| crystal | case | functional | remark | transition level above valence band of Si0.25Ge0.75 (+1/0) [eV] | transition level above valence band of Si0.25Ge0.75 (0/-1) [eV] |
|---|---|---|---|---|---|
| a Ge dangling bond (backed by two Ge and one Si) near the interface of SiO2 on relaxed Si0.25Ge0.75(001) | 0.5 Å into the Si0.25Ge0.75 from interface 2 | TASK | one site in one model; one charge is only metastable; the same calculation in HSE06 failed its lab check on Si and SiC | -0.92 | -0.16 |